Q: What does PBEsol give for GaNiKF6 [P312, no. 149]?
A: The E_f is -2.4 eV per atom.

Task: estimate the PBEsol result for Zr2TiPd2Ni2As4 [Pm].
Answer: E_f -0.8 eV per atom

Task: estimate the PBEsol result for Nb2V2B3 [C2/m].
Answer: E_f -0.4 eV per atom

Q: What does r2SCAN+rVV10 give for C9H4ClN3S2 [P21/c, no. 14] (remark: doubtful: it includes the strain energy of another functional's geometry)?
A: The E_f is 0.1 eV per atom.

Task: estimate the RPA@PBEsol result for Co5Ca [P6/mmm, no. 191] (remark: doubtful: it includes the strain energy of another functional's geometry).
Answer: E_f 0.1 eV per atom

Q: What does PBEsol give for PbPt3Sb2 [Cmcm, no. 63]?
A: The E_f is -0.4 eV per atom.

Q: What does RPA@r2SCAN give for AgTa [P4/mmm, no. 123]?
A: The E_f is 0.4 eV per atom.

Q: What does r²SCAN give for LiOsSb2O6 [R3] (remark: doubtful: it includes the strain energy of another functional's geometry)?
A: The E_f is -1.3 eV per atom.

Task: estimate the PBEsol result for NiPt2PdSi4 [Pm].
Answer: E_f -0.7 eV per atom

Q: What does r²SCAN give for PbRbP [P63mc, no. 186]?
A: The E_f is -0.4 eV per atom.

Task: estimate the r²SCAN result for AlPdTi [P63/mmc, no. 194].
Answer: E_f -0.7 eV per atom

Q: What does GAM give for GaAlAsBi [Pmn21, no. 31] (remark: doubtful: it includes the strain energy of another functional's geometry)?
A: The E_f is 0.3 eV per atom.